Simulation summary

Ca2ZrSnPN3 (#6)
functional: DFT-r2SCAN
average bond length from N to its 6 closest atoms: 2.496 angstrom
average bond length from P to its 6 closest atoms: 2.663 angstrom